First-principles data

Within optB86b-vdW on r2SCAN geometries, Fe_i diffusion in Ta in P42/mnm (remark: not checked against measurements) is found to have a transition-state solution energy of Fe, highest saddle, vs. elemental bulk Fe of 2.51 eV. Ag_i diffusion in Nb in Im-3m was studied in optB86b-vdW on r2SCAN geometries (remark: not checked against measurements), where its transition-state solution energy of Ag, highest saddle, vs. elemental bulk Ag equals 4.51 eV.